Simulation summary

- O_i in the interface region of Al2O3 on Ga-terminated GaAs(001), 6.2 Å into the amorphous Al2O3 from interface 1, the upper cation-terminated (001) face of GaAs against Al2O3, bonded to 1 Al + 1 O at charge 0, bonded to 3 Al at charge -2, Fermi level at the VBM of GaAs, against O2 molecules: HSE06 hybrid DFT (remark: one site in one model; not checked against measurements) formation energy (charge 0) 0.62 eV
- SiHCl2 adsorbed on the NiSi (010) facet terminated by nickel and silicon (b axis shortest, c axis longest): rev-vdW-DF2 (remark: this method missed its lab check; some starts fell apart, so it may be short-lived) formation energy (against HCl(g), SiH4(g) and H2(g)) -2.69 eV